Calculated properties

non-crystalline InGaZnO₄, Zn atom (bonded to 4 O; 3.60 Å from the defect) at interstitial H (charge +1; as a hydroxyl; nearest metals Ga at 2.5 Å, Zn at 2.5 Å, Zn at 2.5 Å, Zn at 2.6 Å and Ga at 3.0 Å) by r2SCAN (remark: such values missed their lab check; a learned potential made the glass) → ⁶⁷Zn quadrupolar coupling constant C_Q 24.8 MHz, asymmetry parameter of the nuclear quadrupole interaction 0.10